First-principles data

With r²SCAN, we obtain for orthorhombic KUNbO₆ in Pnma a mean atomic volume of 14.6 Å³ per atom.